Calculated properties

rhombohedral La₄Pb₃ (space group R-3) | DFT (PBEsol) | DOS near E_F (about ±0.4 eV) 0.910 states/eV per atom | G_VRH 19.31 GPa | polycrystalline Young's modulus (Hill) 50.70 GPa | C11 72.76 GPa | C12 37.62 GPa | C13 34.90 GPa
orthorhombic Sr₂Co₂In (space group Immm), AFM, alternating (001) planes | r2SCAN+rVV10 | DOS near E_F (about ±0.4 eV) 0.650 states/eV per atom | maximum site-projected spin moment 1.904 μ_B | relative energy (reference: run with ferromagnetic initial moments) 9.59 meV per Co atom
rhombohedral Sn₄P₅N₃ (space group R3) | OFR2 | DOS near E_F (about ±0.4 eV) 0.226 states/eV per atom
tetragonal Fe₂Pd₉Bi (space group I4/mmm), I4/mmm-ordered, unlike-pair fraction 67% | DFT (PBEsol) (remark: not the ground state) | DOS near E_F (about ±0.4 eV) 0.907 states/eV per atom | spin polarization P close to the Fermi level -46.44 % | G_VRH 59.84 GPa | polycrystalline Young's modulus (Hill) 161.8 GPa | maximum phonon frequency at Γ (simulation cell) 240.2 cm⁻¹ | maximum site-projected spin moment 3.393 μ_B